bare Ru(0001) slab, bis(ethylcyclopentadienyl)ruthenium adsorbed on a full inhibitor layer of hexanethiol (bound by HexSH → C6H13S* + ½ H2; 5.7 per nm²), 1.57 nm² supercell by transition-state theory on optB88-vdW//r2SCAN+rVV10 (remark: not checked against measurements; with estimated vibrations) -> log10 of the rate constant of molecular desorption in s⁻¹ (150 °C) 12.7